Simulation summary

pristine surface of amorphous InGaZnO4, surface O atom (bonded to 3 Zn, and to Al of the adsorbate; 1.6 Å below the adsorbate-free surface's top heavy atom) beside reacted AlEt3 (split into C4H10Al (on O) and C2H5 (on Ga)), θ = 0.86 nm⁻² | HSE06 ΔSCF on r2SCAN+rVV10 geometries (remark: its lab check passed, but had no case like this; one small patch, and a learned potential made the glass; other products may be lower) | O 1s core ionization energy (relative to the vacuum level of the surface with no adsorbate, calibrated using one experimental peak) 536.80 eV | O 1s core-level shift with respect to the substrate line 0.75 eV
Si28B6P4O75 glass (a borophosphosilicate with Si, B and P in the atomic proportions 14:3:2), one He atom, static structure, most stable location in one simulation box, center-to-nearest-atom distance in undisturbed glass: 2.92 Å, shortest contact: He···O 2.94 Å | r2SCAN+rVV10 (remark: the glass is a bond-switching model) | highest harmonic vibrational wavenumber of the guest in the rigid glass 130 cm⁻¹ | 2nd largest harmonic wavenumber of the guest species with the host immobilized 70 cm⁻¹
a-HfO2 with a surface OH coverage of 6.7 per nm², reaction Hf(NMe2)4 → HfC8H24N4(H)* (in which the surface's O-H bond parts, with what it took from the surface in brackets; Hf(NMe2)4 = tetrakis(dimethylamido)hafnium) at a full inhibitor layer of hexanethiol (bound by HexSH + OH* → C6H13S* + H2O; 4.2 per nm²), A = 1.19 nm² per cell | rev-vdW-DF2//r2SCAN+rVV10 (remark: not checked against measurements; one patch of a glass that a learned potential made; other bonds change too) | ΔE, separated reactants → adsorbed products 0.01 eV
cubic Si (Fd-3m), (111) cleavage through a layer of interstitial N, Γ_N = 1.95 nm⁻² (1 per 4 primitive 2D cells), cell charge q = 0, cleaved between atomic planes spaced by 2.36 Å | r2SCAN meta-GGA | unrelaxed W_sep at large separation 3.135 J/m^2
wurtzite Al0.75Sc0.25N co-doped with Mg (4.17% of cation sites) and Hf (4.17% of cation sites), unstressed single-domain crystal, disorder represented by a single Al32Sc12Hf2Mg2N48 quasirandom cell | DFT (PBEsol) (remark: the same calculation in r2SCAN+rVV10 missed its lab check) | piezoelectric tensor component d33 24.1 pm/V | piezoelectric tensor component d31 -8.8 pm/V | piezoelectric tensor component d15 -3.0 pm/V | piezoelectric strain coefficient d33,f of a laterally clamped film, along c 12.73 pm/V
IrAl (Pm-3m), S trapped at a vacancy of Ir, S next to 8 Al and 1 Ir, including the vacancy's formation, S taken from H2S with release of H2, removed Ir referred to the pure element | r2SCAN meta-GGA (remark: not checked against measurements; the real crystal is probably full of vacancies, unlike this ideal one) | heat of solution without zero-point correction 4.09 eV | solution energy E_sol including zero-point energy 4.00 eV
zinc blende SiGe (F-43m), sulfur substituting for silicon, an ordered alloy, charge 0, atom: Ge with 3 Si at 2.39 Å and 1 S at 2.48 Å, 2.5 Å from the defect | r2SCAN ΔSCF (remark: such values missed their lab check; one k-point can split like atoms by about 0.3 eV) | Ge 2p core-level binding energy shift from the defect-free crystal 0.10 eV | Ge 2p BE shift due to initial-state effects, relative to the perfect lattice 0.44 eV | final-state contribution to the Ge 2p core-level shift relative to the perfect crystal -0.34 eV
SiO2/strained-Si0.75Ge0.25(001) (in-plane lattice constant of Si), O atom (bonded to 2 Si at 1.61 to 1.62 Å with an angle of 136°; 5.4 Å into the amorphous SiO2 from the interface) in a stack | r2SCAN ΔSCF on HSE06 geometries (remark: atoms' shifts narrowly missed their lab check; one small model of the interface; the alloy is an ordered stand-in) | O 1s core-electron binding energy shift (ΔCEBE), with the a-SiO2 interior average set to zero -0.04 eV
Mo native oxide, modeled as a-MoO3 with 4.1 OH/nm², reaction O-H* + Mo(NtBu)2(NMe2)2 → O-Mo(NtBu)(NHtBu)(NMe2)2* (Mo(NtBu)2(NMe2)2 = bis(tert-butylimido)bis(dimethylamido)molybdenum), A = 1.46 nm² per cell | r2SCAN+rVV10 (remark: one patch of a glass that a learned potential made) | Bader partial charge on the reacting H atom in the transition-state structure 0.55 e | Bader partial charge on the reacting Mo atom in the transition-state structure 2.34 e | Bader partial charge on the reacting N atom in the transition-state structure -1.15 e
Re in bcc W at the Σ = 3 symmetric tilt boundary, GB plane (112), rotation axis [1-10], most compressed W substitutional site, solute coverage 1/0.74 nm⁻² | r2SCAN meta-GGA (remark: this method missed its lab check) | ΔE_seg (bulk W substitutional reference, negative = exothermic segregation) -0.13 eV
rutile TiO2 with 1 Mg for Ti and 1 O vacancy in 12 formula units, lowest arrangement found, stress-free, space group Pm, the ideal rutile cell's axes a ≤ b, single domain at 0 K and fixed strain | DFT (PBEsol) (remark: the same calculation in r2SCAN+rVV10 missed its lab check; a very soft mode makes the permittivity uncertain along one axis; the cell is polar, so this may be a frozen ferroelectric's response; undoped rutile TiO2 comes out much too soft) | lowest principal static dielectric constant 116 | principal static dielectric constant ε2 (ε1 ≤ ε2 ≤ ε3) 121 | static dielectric constant κ along the highest-permittivity principal axis 313
orthorhombic (Pca2_1) ZrO2(111) ferroelectric capacitor with Ti(0001) electrodes at zero bias, 6 cation planes thick, hcp Ti strained to fit the film, single domain, polarization counted from cubic fluorite | r2SCAN+rVV10 (remark: the same calculation in HSE06 missed its lab check; the electrode is strained by up to 7.4%; an electrode reconstructed; an interface reacted) | n-type SBH (polarization away from the interface) 0.91 eV | electron barrier height for polarization directed toward the interface 1.01 eV | hole barrier height for polarization directed away from the interface 3.46 eV | φBp at the interface where P points from the film into the electrode 3.36 eV